compound & space group & system & theory & substitution energy [eV] \\
\hline
ZrNiB4 & Cmmm & Co substituting for Ni, 1 in 4 & r2SCAN+rVV10 & -0.3 \\
Mg3CdS4 & P-43m & Te substituting for S, 1 in 16 & DFT-r2SCAN & 1.4 \\
ilmenite-type cadmium metastannate & - & In_Cd defect, 1 of 8 replaced & DFT-PBEsol & -0.5 \\
Hf6ZrCN6 & #8 & O_N defect (site 2 of 6), 1 of 18 replaced & DFT-HSE06 & -0.9 \\